Q: What does r2SCAN-D4//ωB97X-D3(BJ) give for the reactant complex of the gas-phase ligand exchange Cu(Me-amd) + Si2H6 → CuH + CH3NC(CH3)N(CH3)SiH2SiH3 (singlet; Me-amd: N,N'-dimethylacetamidinate) (remark: not checked against measurements)?
A: The ΔH(298 K) relative to separated reactants is -155.7 kJ mol⁻¹.

Task: estimate the PBE0-D3(BJ)//ωB97X-D3(BJ) result for the reactant complex of the gas-phase ligand exchange Si(CH3)3(N(CH3)2) + SiH2Cl2 → SiCl(CH3)2(N(CH3)2) + SiH2ClCH3 (singlet) (remark: not checked against measurements).
Answer: ΔH(298 K) relative to separated reactants -21.6 kJ mol⁻¹

Q: What does PBE0-D3(BJ)//ωB97X-D3(BJ) give for the pre-reactive complex for gas-phase ligand exchange between SiF₄ and AlCl₃ to form SiClF₃ and AlCl₂F (singlet state) (remark: not checked against measurements)?
A: The ΔH(298 K) relative to separated reactants is -26.6 kJ mol⁻¹.

Q: What does PW6B95-D3(BJ)//ωB97X-D3(BJ) give for the reactant complex of the gas-phase abstraction Ru(cymene)(chd) + OH → Ru(cyclo[C(CH(CH3)2)CHCHC(CH2)CHCH])(chd) + H2O (doublet; chd: 1,3-cyclohexadiene, cymene: p-cymene) (remark: not checked against measurements)?
A: The ΔH(298 K) relative to separated reactants is -132.0 kJ mol⁻¹.